Task: estimate the r2SCAN-D4/SMD//B3LYP-D4 with 12 explicit outer waters result for the aqueous equilibrium [Sn(NO3)(H2O)3]⁺ + NO3⁻ ⇌ [Sn(NO3)2(H2O)2] + H2O (ligand, in any protonation state: nitrate) (remark: the same calculation in ωB97M-V/SMD missed its lab check; the method's mean absolute error on like measurements is 2.9 log units).
Answer: base-10 logarithm of the binding constant K at 25 °C -4.2

Q: What does ωB97M-V/C-PCM//B3LYP-D4 with no outer waters give for [Pd(C₃H₄N₂)(H₂O)₃]²⁺ + C₃H₄N₂ ⇌ [Pd(C₃H₄N₂)₂(H₂O)₂]²⁺ + H₂O in water (ligand, in any protonation state: pyrazole) (remark: the same calculation in ωB97M-V/SMD missed its lab check)?
A: The base-10 logarithm of the binding constant K at 25 °C is 10.6.